First-principles data

Compound	Symmetry	System	Method	Remark	Maximum zone-center phonon frequency (no LO-TO splitting) [cm-1]
BiPSe3	R3m, rhombohedral	at 3 GPa	r2SCAN+D3(BJ)	without LO-TO splitting	305
Cu2Ge	Fm-3m, cubic	-	HISS	without LO-TO splitting	218